First-principles data

Hf2Zr2Nb3N7 in C2/m, (100) surface, 9.9 Å film | optB88-vdW (remark: doubtful) | DOS within ~0.2 eV of E<sub>F</sub> 0.456 states/eV per atom
SrMg2PtGa in I4mm, (100) surface, 6.6 Å film | DFT-PBEsol (remark: doubtful) | DOS within ~0.2 eV of E<sub>F</sub> 0.550 states/eV per atom